bulk diffusion of Si in Al / r2SCAN meta-GGA (remark: this method missed its lab check) / relative stability of substitutional Si (energy above the lowest-energy Si state there): 0.00 eV / ΔE(Si_Al–V_Al) vs. the lowest-energy Si configuration there: 0.66 eV
TaN (tantalum nitride) (space group Fm-3m), suspended (111)-oriented film, 0.64 nm in thickness,, conduction along [10-1] at 300 K, 5 layers of atoms, each face ending in tantalum / PBEsol on rescaled r2SCAN geometries (remark: not checked against measurements) / ballistic conductance per unit width: 6.25 G₀/nm / Sharvin conductance per unit area: 0.766 ×10¹⁵ S/m² / conductance per unit cross section relative to bulk in the ballistic limit: 0.460 / CRTA conductivity divided by the bulk value at identical τ: 0.203
C diffusion along the coincidence interface between Cu (111) and Ru (0001), domain matching at 13:12 surface unit cells, 16.1° twist, Ru carrying strains of -2.7% and -2.7% / RPBE (remark: the same calculation in r2SCAN missed its lab check; an idealized interface; metastable, as the host can rebuild around the defect) / [-101] diffusion activation energy, migration plus any defect formation: 1.01 eV / [1-21] diffusion activation energy, migration plus any defect formation: 1.01 eV / minimum activation energy over directions, referenced to bulk diffusion: -0.05 eV / activation energy in the easiest direction minus the bulk value, plus the segregation energy: -2.08 eV
the transition state of the gas-phase ligand exchange RhCl3 + Ga(CH3)3 → Rh(CH3)Cl2 + Ga(CH3)2Cl, singlet path, step 2 of 2 / ωB97X-D3(BJ) / length of the Rh–Cl bond that is cleaved in the reaction: 2.25 Å / rhodium-chlorine bond order from Mayer analysis for the bond that the reaction breaks: 0.87 / length of the Ga–C bond that is cleaved in the reaction: 2.32 Å / gallium-carbon bond order from Mayer analysis for the bond that the reaction breaks: 0.29 / rhodium–carbon distance for the bond that the reaction forms: 2.13 Å / MBO(Rh–C) for the bond formed during the reaction: 0.81
unsupported 8-cation-layer (101) slab cleaved from ferroelectric o-ZrO2 (Pca21), [001] polar axis, 1×2 in-plane supercell, 1 extra O²⁻ on the positive surface and 1 missing from the negative surface per 74 Å² / r2SCAN+rVV10 (remark: not checked against measurements) / ΔE_vac (P+ surface minus P− surface): 0.23 eV
dissociation of [Sc(C4H5O6)(H2O)6]²⁺ into [Sc(C4H4O6)(H2O)4]⁺, H⁺ and 2 H2O in water, ligand, in any protonation state: L-tartrate / PBE0-D3(BJ)/SMD//B3LYP-D4 with no outer waters and a literature proton hydration energy (remark: the same calculation in ωB97M-V/SMD missed its lab check; the method's mean absolute error on like measurements is 4.1 log units) / pKa value at 25 °C: -5.6
two-dimensional WSe2 monolayer, one impact of a neutral 35 eV Ar atom, incident along the surface normal, impact point 0.1 Å from the centre of the widest gap among the topmost atoms, path 1.81 Å from one top Se and 1.94 Å from another top Se, substrate at 0 K / RPBE molecular dynamics (remark: not checked against measurements; one trajectory, not a mean) / kinetic energy of the transmitted Ar: 11.05 eV / share of its energy that the transmitted Ar keeps: 31.6 %
BaF2(111), ligand transfer F* + Hacac → acac* + HF, which hands acac to a top Ba atom (originally bonded to 7 F), 1.48 nm² cell / RPBE//r2SCAN+rVV10 (remark: r2SCAN+rVV10 missed its lab check on barriers; a lower path may exist) / E(TS) − E(adsorbed state): 0.94 eV / ETS − E_separated reactants: 1.01 eV / reverse barrier height referenced to the adsorbed products: 0.46 eV / overall barrier height with desorption, max(Ej − Ei) for state j after state i: 1.03 eV
fluorite calcium fluoride, substitutional Na on the Ca site paired with substitutional O on the F site, charge +2, Cs symmetry, local vibrational mode: the 2nd highest of 2 / r2SCAN meta-GGA (remark: the structure may be metastable in r2SCAN; the structure changed as it relaxed) / proportion of the vibrational mode's kinetic energy localised on the oxygen of the defect: 0.56 / fraction of the mode's kinetic energy on an F atom 1.76 Å from the defect's O (larger fraction of 2 such atoms): 0.08 / fraction of the mode's kinetic energy on an F atom 1.76 Å from the defect's O (smaller fraction of 2 such atoms): 0.08 / fractional contribution to the kinetic energy of the mode from one fluorine atom located 1.41 Å from the defect oxygen: 0.04 / angle between ⟨110⟩ and the displacement of the defect O atom: 0 °
Ti₁ on 3% biaxially strained (tensile) graphene / transition-state theory on r2SCAN+rVV10 (remark: this method missed its lab check on barriers) / rate constant k_hop(25 °C) per path, easiest direction: 910000 s⁻¹ / rate constant k_hop(100 °C) per path, easiest direction: 3e+07 s⁻¹ / rate constant k_hop(250 °C) per path, easiest direction: 1.6e+09 s⁻¹ / rate constant k_hop(400 °C) per path, easiest direction: 1.5e+10 s⁻¹
hydrogen at the symmetric [001] tilt boundary Σ13 (510) of bcc tungsten, 1.3 solute atoms/nm² / r2SCAN meta-GGA (remark: this method missed its lab check) / segregation energy at the most favorable segregation site, referenced to the lowest-energy bulk W site (negative means segregation is favorable): -1.24 eV
a-SiO2 (4.1 OH/nm²), band of the Si-O stretch of O bonded to Ru and Si (the higher in wavenumber of 2 such; one mode per cell) at the reacting site after the step O-H* + O-Ru(EtCp)* → (O)2Ru* + EtCpH (earlier: Ru(EtCp)(dmpd) binds at O-H and loses dmpd as Hdmpd; dmpd = 2,4-dimethylpentadienyl), supercell cross-section 1.5 nm² / GGA-PBEsol (remark: one small patch, and a learned potential made the glass; the product may have lower forms) / average bond length for the stretching mode: 1.613 Å
the gas-phase protolysis Al(CH3)2Cl + H2O2 → Al(CH3)(OOH)Cl + CH4 / transition-state theory with Eckart tunneling on PBE0-D3(BJ)//ωB97X-D3(BJ) (remark: the same calculation in ωB97M-V missed its lab check on rates) / log₁₀[k∞(100 °C)/(cm³ molec⁻¹ s⁻¹)]: -13.3 / log₁₀[k∞(200 °C)/(cm³ molec⁻¹ s⁻¹)]: -13.5 / log₁₀[k∞(300 °C)/(cm³ molec⁻¹ s⁻¹)]: -13.5 / log₁₀[k∞(400 °C)/(cm³ molec⁻¹ s⁻¹)]: -13.5
diamond cubic silicon, substitutional Se dopant paired with a substitutional Te dopant, charge 0, atom: Te with 3 Si at 2.57 Å and 1 Se at 3.26 Å, part of the defect / r2SCAN ΔSCF (remark: such values missed their lab check, which had only other elements; one k-point can split like atoms by about 0.3 eV; less sure, as charge may have moved towards the hole) / Te 3d core-level shift with respect to Te_Si in the +2 charge state: -1.64 eV / final-state screening term in ΔEB(Te 3d) relative to Te_Si(q = +2): -0.03 eV
NH3-assisted Si-O hydrolysis step in aqueous etching of SiO2 (modeled by the Si(OSiH3)3-OSiH3 cluster), 3 extra explicit H2O, [etchant] = 1 M, associative pathway / ωB97M-V/SMD//B3LYP-D4 (remark: this method missed its lab check) / electronic energy of the reactant complex relative to the isolated reactants: -31.6 kJ/mol / electronic energy of TS1 (Si–O bond formation and H transfer) relative to the separated reactants: -10.5 kJ/mol / electronic energy change on forming the intermediate adduct from the isolated reactants: -59.8 kJ/mol / electronic energy of TS2 (Si-O bond cleavage) relative to the separated reactants: -16.7 kJ/mol / ΔEel(separated reactants → product complex): -51.0 kJ/mol
zinc blende gallium arsenide (space group F-43m), antisite As on the Ga sublattice paired with substitutional Be on the Ga site, charge 0, spin 1/2, about Cs symmetry, nucleus: Ga with 4 As at 2.45 to 2.46 Å, 6.13 Å from the atom with the most spin / DD-PBE0 on HSE06 geometries (remark: the isotropic part lacks core polarization) / ⁶⁹Ga isotropic hyperfine coupling: 46.8 MHz / dipolar hyperfine coupling T(⁶⁹Ga) (A∥ = A_iso + 2T): 1.46 MHz
gaseous O2CH, name: the neutral radical of the formato ligand / binary-encounter-Bethe (BEB) theory on G0W0 levels//ωB97X-D3(BJ) (remark: this method missed its lab check) / σ_max (total electron-impact ionization): 4.92 Å²
beta-Si3N4 (space group P63/m), Ge on Si's site next to Hf on Si's site, charge -1, spin 1/2, about C1 symmetry, nucleus: Si with 4 N at 1.65 to 1.75 Å, 3.06 Å from the atom with the most spin / PBEsol on HSE06 geometries (remark: this charge is never the stable one) / Voronoi atomic spin population ρ: 0.015 electrons
reaction Al(iPr-amd)Cl2* → Al(iPr-amd)Cl* + Cl* on Al/Cu-terminated η2-CuAl(001) (axes b < c < a), iPr-amd: N,N'-diisopropylacetamidinate / RPBE//rev-vdW-DF2 (remark: this method puts whole depositions too far uphill) / energy change of the surface reaction, each species adsorbed on its own: -0.23 eV
rhombohedral lanthanum aluminate (space group R-3c), substitutional N on the O site paired with a vacant Al site, charge +2, C1 symmetry, local vibrational mode: the 3rd highest of 3 found about its light atoms / PBEsol at r2SCAN's lattice (remark: its lab check passed, but had no case like this) / mode frequency (harmonic): 797 cm⁻¹
gaseous SiI3, name: triiodosilyl radical / G0W0@ωB97X-D3(BJ)//ωB97X-D3(BJ) (remark: not checked against measurements) / binding energy of occupied level 1 counted down from the HOMO, degenerate levels counted once: 8.4 eV / binding energy of occupied level 2 counted down from the HOMO, degenerate levels counted once: 9.7 eV / binding energy of occupied level 3 counted down from the HOMO, degenerate levels counted once: 10.0 eV / binding energy of occupied level 4 counted down from the HOMO, degenerate levels counted once: 10.5 eV / binding energy of occupied level 5 counted down from the HOMO, degenerate levels counted once: 11.2 eV / binding energy of occupied level 6 counted down from the HOMO, degenerate levels counted once: 11.7 eV
loss of one H atom from adsorbed CH2CHC to the Si/Ti-terminated Ti5Si3(0001) surface, leaving CHCHC* and H* / harmonic transition-state theory on rev-vdW-DF2 (remark: this method missed its lab check on barriers; the program warned about an electronic state) / log10(k1/s⁻¹), forward step, T = 200 °C: 6.2 / log10(k1/s⁻¹), forward step, T = 300 °C: 7.4 / log10(k1/s⁻¹), forward step, T = 400 °C: 8.2 / log10 of the backward rate constant in site⁻¹ s⁻¹ at 300 °C and unit coverages: -4.8
layered hexagonal (held flat) AlN with Ga on 8.33% of the cation sites and Lu on 8.33% of the cation sites, stress-free, one quasi-random Al40Ga4Lu4N48 cell / r2SCAN+rVV10 / effective coordination of Al atoms: 4.5 / d_mean(Al), bond length: 1.954 Å / effective coordination of Ga atoms: 4.7 / d_mean(Ga), bond length: 2.010 Å / effective coordination of Lu atoms: 4.8 / d_mean(Lu), bond length: 2.153 Å
product complex for the gas-phase ligand-exchange reaction WH3Cl3 + BH3 → WH4Cl2 + BH2Cl, spin multiplicity 1 / PBE0-D3(BJ)//ωB97X-D3(BJ) (remark: not checked against measurements) / enthalpy relative to the separated reactants at 298 K: -119.9 kJ/mol
Ag at the (10-13)[1-210] symmetric tilt grain boundary in hcp Ru, substituting for Ru 2.3 Å from the boundary plane, one solute atom per 0.67 nm² / r2SCAN meta-GGA (remark: this method missed its lab check) / solute binding energy relative to a substitutional site in bulk Ru, negative if bound: -0.38 eV
adsorbate-free Cu(100), surface Cu atom (bonded to 8 Cu, and to 2 Si of the adsorbate; 0.1 Å above the adsorbate-free surface's top heavy atom) beside reacted Si2H6 (split into 2 × SiH3 (on Cu)), adsorbed at a surface density of 0.99 × 10¹⁴ per cm² / RPBE ΔSCF on r2SCAN+rVV10 geometries (remark: its lab check passed, but had no case like this; other products may be lower) / EB(Cu 2p3/2) (EF = 0, calibrated to one experimental line): 933.20 eV / copper 2p3/2 core-electron binding energy shift (ΔCEBE) from the same level in the substrate: 0.39 eV
RhSi (rhodium silicide) (space group Pnma), Mn in solid solution, chemical potentials bounded by the elemental phases or spontaneous vacancy formation, competing compounds not considered / RPBE on r2SCAN geometries (remark: not checked against measurements) / activation energy for interstitial diffusion at equilibrium under Rh-rich conditions, referenced to the most stable site: 2.74 eV / activation energy for interstitial diffusion at equilibrium under Si-rich conditions, referenced to the most stable site: 3.78 eV
(10-10) face of AlN with all outermost Al singly NH2-terminated and all outermost N singly H-terminated, reaction NH2* + H2O2 → OOH* + NH3 (surface group's replacement), slab area 0.93 nm² per cell / RPBE//r2SCAN+rVV10 (remark: not checked against measurements) / reactant adsorption energy (negative if bound): -0.18 eV / reaction energy from separated reactants to separated products at the most favorable site found: -0.82 eV
C_Si–H complex near the Si(001)/Si4O5N2 interface, Si side of interface 1, d = 3.5 Å / HISS (remark: one site in one model; not checked against measurements) / passivation energy E_pass vs. molecular H2 (EF = Ev + Eg/2 of Si, exothermic if negative): -0.13 eV
F-43m AlP containing 3.8×10²⁰ cm⁻³ of Sn_Al defects (1.56% of Al sites), neutral dopants in a periodic supercell, undoped r2SCAN lattice parameters, without SOC / LAK on r2SCAN geometries (remark: the same calculation in HSE06 missed its lab check) / optical effective mass of the undoped host in the rigid-band approximation at the same electron concentration: 0.419 m₀ / unscreened plasma energy Ep for an equal density of conduction electrons in the frozen band structure of the undoped crystal: 1.12 eV
second transition state in the aqueous cleavage of the Si-H bond of Si(OH)3-H by HF with H3O⁺, 3 further explicit waters, etchant at 1 mol/L, its parts already together, associative path; at this point: Si-H breaks and H transfer / ωB97M-V/SMD//B3LYP-D4 / Wiberg bond index of the Si–H bond to the leaving group: 0.35 / IAO-derived charge of the silicon center: 1.86 e / net atomic charge of the leaving H from IAO population analysis: -0.24 e
one extra Ir atom in phosphosilicate glass whose P:Si atomic ratio is 1:8, charge +3, Fermi level at the gap centre, ⟨lowest-energy site⟩ averaged over the simulation cells / PBEsol on r2SCAN geometries (remark: not checked against measurements; the glass is a bond-switching model) / solution energy relative to bulk Ir: 10.44 eV / solution energy (atomic Ir reference): 2.06 eV